First-principles data

r2SCAN on HSE06 geometries gives a nearest-neighbor Ca_Zr–V_O pair in monoclinic zirconia (net charge -1, electron spin 1/2, host O site with 3 bonds to Zr averaging 2.09 Å, symmetry close to C1) a total calcium spin population of 0.11 electrons, a total oxygen spin population of 0.28 electrons and a total zirconium spin population of 0.61 electrons.
HSE06 gives a nearest-neighbor Ca_Hf–W_Hf pair in monoclinic hafnium oxide (spin-1/2 center with charge -1 and roughly C1 symmetry) a total calcium spin population of 0.00 electrons, a total hafnium spin population of 0.03 electrons, a total oxygen spin population of 0.22 electrons and a total tungsten spin population of 0.75 electrons.
PBEsol on HSE06 geometries gives Ca_Sn in rutile tin dioxide [P4_2/mnm, #136] (charge state 0, spin S = 1, roughly C2v local symmetry) a total calcium spin population of -0.01 electrons, a total oxygen spin population of 2.05 electrons and a total tin spin population of -0.05 electrons.
PBEsol on HSE06 geometries predicts that a nearest-neighbor Ca_Ga–Hf_Ga pair in monoclinic gallium oxide (S = 1/2 center of charge +1 and roughly C1 symmetry, on one Ga site coordinated by 6 O at 2.00 Å on average and another by 6 O at 2.00 Å on average) has a total calcium spin population of 0.00 electrons, a total gallium spin population of -0.01 electrons, a total hafnium spin population of 0.00 electrons and a total oxygen spin population of 1.02 electrons.